Computed values

1. K3WO5 in P4/nmm, (101) surface: the study of adsorption in HSE06 (starting from r2SCAN's structures) HSE06 adsorption energy of H -2.72 eV
2. zinc-blende BP in F-43m, (110) surface: the study of adsorption in HSE06 (starting from r2SCAN's structures) HSE06 adsorption energy of H -0.31 eV
3. orthorhombic Zr3In in Pmma, (0 0 1)-oriented surface: the study of adsorption in HSE06 (starting from r2SCAN's structures) HSE06 adsorption energy of H -0.29 eV
4. Zr15WN16 in P-6m2, (10-10) surface: the study of adsorption in HSE06 (starting from r2SCAN's structures) (remark: on one of two sides that nearly tie) HSE06 adsorption energy of H -1.04 eV, E_ads(H) − E_ads(N) (HSE06) 0.49 eV
5. Zr3Ga in Pmma, (001) surface: the study of adsorption in HSE06 (starting from r2SCAN's structures) HSE06 adsorption energy of H -0.45 eV
6. trigonal HfGe2N4 in P-3m1, (0001)-oriented surface, slab: large: the study of adsorption in HSE06 (starting from r2SCAN's structures) (remark: at this coverage) HSE06 adsorption energy of H 0.58 eV
7. trigonal AuHf8C4SeBr7 in P3m1, (0001)-oriented surface: the study of adsorption in HSE06 (starting from r2SCAN's structures) HSE06 adsorption energy of H -1.06 eV, OH adsorption energy (HSE06) -0.10 eV, HSE06 adsorption energy difference E_ads(H) − E_ads(OH) -0.95 eV
8. monoclinic SrCaZn2O4 in P21/m, (1 0 1)-oriented surface: the study of adsorption in HSE06 (starting from r2SCAN's structures) HSE06 adsorption energy of H 0.33 eV
9. IrPd11Au4Sn10Sb6 in P-3m1, (10-10) surface: the study of adsorption in HSE06 (starting from r2SCAN's structures) HSE06 adsorption energy of H -0.31 eV
10. monoclinic IrPd11Au4Sn12Sb4 in Cm, (1 0 0)-oriented surface: the study of adsorption in HSE06 (starting from r2SCAN's structures) HSE06 adsorption energy of H -0.43 eV
11. orthorhombic W2AlB2 in Pmmn, (0 0 1)-oriented surface: the study of adsorption in HSE06 (starting from r2SCAN's structures) HSE06 adsorption energy of H -0.93 eV
12. triclinic Y23Fe8SbO48 in P1, (0 1 0)-oriented surface, slab: large: the study of adsorption in HSE06 (starting from r2SCAN's structures) (remark: on one of two sides that nearly tie) HSE06 adsorption energy of H -0.29 eV
13. orthorhombic Mg4ZnO5 in Cmc21, (1 5 0)-oriented surface: the study of adsorption in HSE06 (starting from r2SCAN's structures) HSE06 adsorption energy of H 0.28 eV
14. trigonal Mn13Si2I24 in P-3, (0001)-oriented surface, slab: large: the study of adsorption in HSE06 (starting from r2SCAN's structures) HSE06 adsorption energy of H -0.68 eV
15. rhombohedral TaPt12Sn3 in R-3m, (0001)-oriented surface: the study of adsorption in HSE06 (starting from r2SCAN's structures) HSE06 adsorption energy of H -0.92 eV, HSE06 adsorption energy of S -1.17 eV, E_ads(H) − E_ads(S) (HSE06) 0.26 eV
16. monoclinic Ag2HgSiSe2S2 in C2, (1 0 0)-oriented surface: the study of adsorption in HSE06 (starting from r2SCAN's structures) (remark: at this coverage) HSE06 adsorption energy of H 1.21 eV
17. tetragonal SrZn2Ga2N4 in P4/m, (1 1 0)-oriented surface, slab: large: the study of adsorption in HSE06 (starting from r2SCAN's structures) (remark: at this coverage) HSE06 adsorption energy of H -0.50 eV
18. monoclinic Ga18Se17 in C2/m, (0 0 1)-oriented surface, slab: large: the study of adsorption in HSE06 (starting from r2SCAN+rVV10's structures) (remark: at this coverage) HSE06 adsorption energy of H 0.33 eV
19. orthorhombic RbBaVSe4 in Pnma, (0 0 1)-oriented surface, slab: large: the study of adsorption in HSE06 (starting from r2SCAN's structures) HSE06 adsorption energy of H 0.13 eV
20. orthorhombic ZrNiSi in Pnma, (1 0 1)-oriented surface: the study of adsorption in HSE06 (starting from r2SCAN's structures) HSE06 adsorption energy of H -1.08 eV, HSE06 adsorption energy of N -1.73 eV, E_ads(H) − E_ads(N) (HSE06) 0.65 eV
21. rhombohedral SrLaPTe in R3m, (11-20)-oriented surface: the study of adsorption in HSE06 (starting from r2SCAN's structures) (remark: at this coverage) HSE06 adsorption energy of H 0.36 eV
22. hexagonal W3Re2C4 in P63/mmc, (0001)-oriented surface: the study of adsorption in HSE06 (starting from r2SCAN's structures) HSE06 adsorption energy of H -0.64 eV, HSE06 adsorption energy of Cl -1.91 eV, E_ads(H) − E_ads(Cl) (HSE06) 1.27 eV
23. cubic La3AlBr3 in Pm-3m, (1 0 0)-oriented surface: the study of adsorption in HSE06 (starting from r2SCAN+rVV10's structures) HSE06 adsorption energy of H -0.35 eV
24. Ga2TaSbO8 in P2/c, (110) surface: the study of adsorption in HSE06 (starting from r2SCAN's structures) HSE06 adsorption energy of H -1.45 eV